Calculated properties

Within DFT (PBEsol), ε-TiH2 (I4/mmm) (+0.5% biaxial strain in the (110) plane) is found to have a lowest zone-center optical phonon frequency (negative if imaginary) of 1139 1/cm.
NiFe (R-3m, No. 166) was studied in PET-OMat-S (machine-learned potential), where its formation energy per atom equals 0.0 eV per atom.